Calculated properties

CaAg in Cmcm, r2SCAN structure, axes a < c < b by HSE06 hybrid DFT -> specific Sharvin conductance, (111) plane 0.572 ×10¹⁵ S/m²
Zr5Al4 in P63/mcm, r2SCAN structure by HSE06 hybrid DFT -> specific Sharvin conductance, (0001) plane 0.467 ×10¹⁵ S/m², specific Sharvin conductance, (10-10) plane 0.271 ×10¹⁵ S/m², specific Sharvin conductance, (11-20) plane 0.269 ×10¹⁵ S/m², specific Sharvin conductance, (10-11) plane 0.431 ×10¹⁵ S/m²
KNb4O6 in P4/mmm, r2SCAN structure by DFT (PBEsol) -> specific Sharvin conductance, (001) plane 0.371 ×10¹⁵ S/m², specific Sharvin conductance, (100) plane 0.415 ×10¹⁵ S/m², specific Sharvin conductance, (110) plane 0.363 ×10¹⁵ S/m², specific Sharvin conductance, (101) plane 0.438 ×10¹⁵ S/m², specific Sharvin conductance, (111) plane 0.396 ×10¹⁵ S/m²
CdBa in Pm-3m, r2SCAN structure by r2SCAN+SOC -> specific Sharvin conductance, (001) plane 0.436 ×10¹⁵ S/m², specific Sharvin conductance, (110) plane 0.470 ×10¹⁵ S/m², specific Sharvin conductance, (111) plane 0.497 ×10¹⁵ S/m²
Zn2V3N in P4132, r2SCAN structure by DFT (PBEsol) -> specific Sharvin conductance, (001) plane 0.184 ×10¹⁵ S/m², specific Sharvin conductance, (110) plane 0.178 ×10¹⁵ S/m², specific Sharvin conductance, (111) plane 0.181 ×10¹⁵ S/m²
L12 ZnPt3, r2SCAN structure by r2SCAN meta-GGA -> specific Sharvin conductance, (001) plane 1.11 ×10¹⁵ S/m², specific Sharvin conductance, (110) plane 1.12 ×10¹⁵ S/m², specific Sharvin conductance, (111) plane 1.13 ×10¹⁵ S/m²
ZrRhSn in P-62m, r2SCAN structure by r2SCAN+SOC -> specific Sharvin conductance, (0001) plane 0.404 ×10¹⁵ S/m², specific Sharvin conductance, (10-10) plane 0.0671 ×10¹⁵ S/m², specific Sharvin conductance, (11-20) plane 0.0658 ×10¹⁵ S/m², specific Sharvin conductance, (10-11) plane 0.351 ×10¹⁵ S/m²
hexagonal RuHfP, r2SCAN structure by HSE06 hybrid DFT -> specific Sharvin conductance, (0001) plane 0.527 ×10¹⁵ S/m², specific Sharvin conductance, (10-10) plane 0.285 ×10¹⁵ S/m², specific Sharvin conductance, (11-20) plane 0.285 ×10¹⁵ S/m², specific Sharvin conductance, (10-11) plane 0.474 ×10¹⁵ S/m²
LaAg2 in Imma, r2SCAN structure, axes a < b < c by DFT (PBEsol) -> specific Sharvin conductance, (001) plane 0.487 ×10¹⁵ S/m², specific Sharvin conductance, (100) plane 0.526 ×10¹⁵ S/m², specific Sharvin conductance, (010) plane 0.427 ×10¹⁵ S/m², specific Sharvin conductance, (110) plane 0.514 ×10¹⁵ S/m², specific Sharvin conductance, (101) plane 0.523 ×10¹⁵ S/m², specific Sharvin conductance, (011) plane 0.476 ×10¹⁵ S/m²
RuSc3C4 in Immm, r2SCAN structure, axes a < b < c by r2SCAN+SOC (remark: the lattice has imaginary phonons at 295 K in one or more functionals) -> specific Sharvin conductance, (111) plane 0.319 ×10¹⁵ S/m²
Ti6Si2B in P-62m, r2SCAN structure by DFT (PBEsol) -> specific Sharvin conductance, (0001) plane 0.711 ×10¹⁵ S/m², specific Sharvin conductance, (10-10) plane 0.249 ×10¹⁵ S/m², specific Sharvin conductance, (11-20) plane 0.259 ×10¹⁵ S/m², specific Sharvin conductance, (10-11) plane 0.625 ×10¹⁵ S/m²
In2PtSr in Cmcm, r2SCAN structure, axes a < c < b by HSE06 hybrid DFT -> specific Sharvin conductance, (111) plane 0.404 ×10¹⁵ S/m²
Ga2InAu2 in P63/mmc by r2SCAN meta-GGA (remark: not checked against measurements) -> specific Sharvin conductance, (0001) plane 0.482 ×10¹⁵ S/m², specific Sharvin conductance, (10-10) plane 0.677 ×10¹⁵ S/m², specific Sharvin conductance, (11-20) plane 0.689 ×10¹⁵ S/m², specific Sharvin conductance, (10-11) plane 0.666 ×10¹⁵ S/m², orientation-averaged ballistic conductance per unit area 0.611 ×10¹⁵ S/m²
Al3Zr4 in P6/mmm by r2SCAN+SOC (remark: not checked against measurements) -> specific Sharvin conductance, (0001) plane 0.491 ×10¹⁵ S/m², specific Sharvin conductance, (10-10) plane 0.338 ×10¹⁵ S/m², specific Sharvin conductance, (11-20) plane 0.335 ×10¹⁵ S/m², specific Sharvin conductance, (10-11) plane 0.475 ×10¹⁵ S/m², orientation-averaged ballistic conductance per unit area 0.433 ×10¹⁵ S/m²
Pb3Ba5 in I4/mcm, r2SCAN structure by DFT (PBEsol) (remark: the structure isn't fully relaxed) -> specific Sharvin conductance, (001) plane 0.0395 ×10¹⁵ S/m², specific Sharvin conductance, (100) plane 0.0803 ×10¹⁵ S/m², specific Sharvin conductance, (110) plane 0.0827 ×10¹⁵ S/m², specific Sharvin conductance, (101) plane 0.0764 ×10¹⁵ S/m², specific Sharvin conductance, (111) plane 0.0797 ×10¹⁵ S/m²
RhScGe in P-62m, r2SCAN structure by HSE06 hybrid DFT -> specific Sharvin conductance, (0001) plane 0.750 ×10¹⁵ S/m², specific Sharvin conductance, (10-10) plane 0.119 ×10¹⁵ S/m², specific Sharvin conductance, (11-20) plane 0.120 ×10¹⁵ S/m², specific Sharvin conductance, (10-11) plane 0.627 ×10¹⁵ S/m²
B2 TiOs in Pm-3m, r2SCAN structure by r2SCAN+SOC -> specific Sharvin conductance, (001) plane 0.317 ×10¹⁵ S/m², specific Sharvin conductance, (110) plane 0.310 ×10¹⁵ S/m², specific Sharvin conductance, (111) plane 0.309 ×10¹⁵ S/m²
CaF2-type NiSi2 by HSE06 hybrid DFT (remark: not checked against measurements) -> specific Sharvin conductance, (001) plane 0.500 ×10¹⁵ S/m², specific Sharvin conductance, (110) plane 0.535 ×10¹⁵ S/m², specific Sharvin conductance, (111) plane 0.570 ×10¹⁵ S/m², orientation-averaged ballistic conductance per unit area 0.540 ×10¹⁵ S/m²
LiSrGe2 in Pnma, r2SCAN structure, axes b < a < c by r2SCAN meta-GGA -> specific Sharvin conductance, (111) plane 0.272 ×10¹⁵ S/m²
CsCl-type HgLi in Pm-3m, r2SCAN structure by LAK -> specific Sharvin conductance, (001) plane 0.769 ×10¹⁵ S/m², specific Sharvin conductance, (110) plane 0.817 ×10¹⁵ S/m², specific Sharvin conductance, (111) plane 0.865 ×10¹⁵ S/m²
YCo2B2 in I4/mmm by DFT (PBEsol) (remark: not checked against measurements) -> specific Sharvin conductance, (001) plane 0.715 ×10¹⁵ S/m², specific Sharvin conductance, (100) plane 0.438 ×10¹⁵ S/m², specific Sharvin conductance, (110) plane 0.488 ×10¹⁵ S/m², specific Sharvin conductance, (101) plane 0.499 ×10¹⁵ S/m², specific Sharvin conductance, (111) plane 0.497 ×10¹⁵ S/m², orientation-averaged ballistic conductance per unit area 0.548 ×10¹⁵ S/m²
Heusler Pd2HfAl in Fm-3m, r2SCAN structure by LAK (remark: the lattice has imaginary phonons at 295 K in one or more functionals) -> specific Sharvin conductance, (001) plane 0.560 ×10¹⁵ S/m², specific Sharvin conductance, (110) plane 0.635 ×10¹⁵ S/m², specific Sharvin conductance, (111) plane 0.682 ×10¹⁵ S/m²
CaSn in Cmcm, r2SCAN structure, axes c < a < b by LAK -> specific Sharvin conductance, (001) plane 0.274 ×10¹⁵ S/m², specific Sharvin conductance, (100) plane 0.230 ×10¹⁵ S/m², specific Sharvin conductance, (010) plane 0.180 ×10¹⁵ S/m², specific Sharvin conductance, (110) plane 0.233 ×10¹⁵ S/m², specific Sharvin conductance, (101) plane 0.265 ×10¹⁵ S/m², specific Sharvin conductance, (011) plane 0.264 ×10¹⁵ S/m²
RhZrP in Pnma, r2SCAN structure, axes b < a < c by r2SCAN+SOC (remark: its Fermi surface is small, so slight doping could change this greatly) -> specific Sharvin conductance, (111) plane 0.0440 ×10¹⁵ S/m²
rock-salt ZrP by HSE06 hybrid DFT (remark: not checked against measurements) -> specific Sharvin conductance, (001) plane 0.694 ×10¹⁵ S/m², specific Sharvin conductance, (110) plane 0.790 ×10¹⁵ S/m², specific Sharvin conductance, (111) plane 0.838 ×10¹⁵ S/m², orientation-averaged ballistic conductance per unit area 0.786 ×10¹⁵ S/m²
Au by TASK (remark: not checked against measurements) -> specific Sharvin conductance, (001) plane 0.871 ×10¹⁵ S/m², specific Sharvin conductance, (110) plane 0.906 ×10¹⁵ S/m², specific Sharvin conductance, (111) plane 0.849 ×10¹⁵ S/m², orientation-averaged ballistic conductance per unit area 0.883 ×10¹⁵ S/m²
CaMg2 in P63/mmc, r2SCAN structure by DFT (PBEsol) -> specific Sharvin conductance, (0001) plane 0.490 ×10¹⁵ S/m², specific Sharvin conductance, (10-10) plane 0.457 ×10¹⁵ S/m², specific Sharvin conductance, (11-20) plane 0.478 ×10¹⁵ S/m², specific Sharvin conductance, (10-11) plane 0.485 ×10¹⁵ S/m²
B19 PtMo by TASK (remark: not checked against measurements) -> specific Sharvin conductance, (001) plane 0.460 ×10¹⁵ S/m², specific Sharvin conductance, (100) plane 0.755 ×10¹⁵ S/m², specific Sharvin conductance, (010) plane 0.852 ×10¹⁵ S/m², specific Sharvin conductance, (110) plane 0.906 ×10¹⁵ S/m², specific Sharvin conductance, (101) plane 0.674 ×10¹⁵ S/m², specific Sharvin conductance, (011) plane 0.814 ×10¹⁵ S/m²
NiMgGe in Pnma, r2SCAN structure, axes b < a < c by HSE06 hybrid DFT -> specific Sharvin conductance, (001) plane 0.492 ×10¹⁵ S/m², specific Sharvin conductance, (100) plane 0.412 ×10¹⁵ S/m², specific Sharvin conductance, (010) plane 0.629 ×10¹⁵ S/m², specific Sharvin conductance, (110) plane 0.581 ×10¹⁵ S/m², specific Sharvin conductance, (101) plane 0.474 ×10¹⁵ S/m², specific Sharvin conductance, (011) plane 0.620 ×10¹⁵ S/m²
In5IrLa in P4/mmm, r2SCAN structure by r2SCAN+SOC -> specific Sharvin conductance, (001) plane 0.305 ×10¹⁵ S/m², specific Sharvin conductance, (100) plane 0.408 ×10¹⁵ S/m², specific Sharvin conductance, (110) plane 0.444 ×10¹⁵ S/m², specific Sharvin conductance, (101) plane 0.395 ×10¹⁵ S/m², specific Sharvin conductance, (111) plane 0.427 ×10¹⁵ S/m²
LaCoSi3 in I4mm, r2SCAN structure by r2SCAN meta-GGA -> specific Sharvin conductance, (001) plane 0.373 ×10¹⁵ S/m², specific Sharvin conductance, (100) plane 0.417 ×10¹⁵ S/m², specific Sharvin conductance, (110) plane 0.431 ×10¹⁵ S/m², specific Sharvin conductance, (101) plane 0.425 ×10¹⁵ S/m², specific Sharvin conductance, (111) plane 0.429 ×10¹⁵ S/m²
LaNiSi in I41md, r2SCAN structure by HSE06 hybrid DFT -> specific Sharvin conductance, (001) plane 0.246 ×10¹⁵ S/m², specific Sharvin conductance, (100) plane 0.380 ×10¹⁵ S/m², specific Sharvin conductance, (110) plane 0.421 ×10¹⁵ S/m², specific Sharvin conductance, (101) plane 0.377 ×10¹⁵ S/m², specific Sharvin conductance, (111) plane 0.416 ×10¹⁵ S/m²